Simulation summary

Formula & Space group & Method & Mean atomic volume [Å³/atom] \\
\hline
KAg2PSe4 & I-42m & PET-OMat-S+D3(BJ) (machine-learned potential) & 25.1 \\